Crystal, Space group, System, Theory, Remark, Result
O8SnV3, P2, "(100) plane strained biaxially by +2.25%, remaining dimensions unchanged", PBEsol, -, calculated E_gap 0.00 eV
pyrochlore Bi2Sn2O7, Fd-3m, -, M08-SO, -, calculated lowest direct band-gap energy E_dir 6.640 eV; median optical transition energy E_med 10.34 eV
Al4Fe3Ru, P4/mmm, -, PET-OMat-S (machine-learned potential), -, bulk modulus 165 GPa
Ca2MnO3, Immm, -, PBE0, -, onset energy of strong light absorption (abs. coeff. 10/μm) 6.809 eV; R at 589 nm 9.845 %; refractive index at 589 nm 1.915; Im(ñ) at 589 nm 0.000; refractive index at 193 nm 2.325; Im(ñ) at 193 nm 0.065
Fe2PtAgNi4, P4/mmm, -, EAM (force field), without LO-TO splitting, highest optical phonon frequency at Γ 264 cm^-1
C22H24S2, P-1, at 1.5 GPa, GAM, doubtful, average electron effective mass 4.92 m_0
HfLu2N2S2, I4/mmm, -, rMS-RPBEl, -, average electron effective mass 0.23 m_0
Cu2HgSiTe4, Pmn21, -, r2SCAN, -, volume 28.0 Å3/atom